{"formula": "CrWO4", "sg": "#12", "xc": "r2SCAN+rVV10", "mass per unit volume [g cm⁻³]": 8.01, "E_compound − E_competing phases [meV per atom]": -27, "atomization energy per atom [eV atom⁻¹]": 6.32}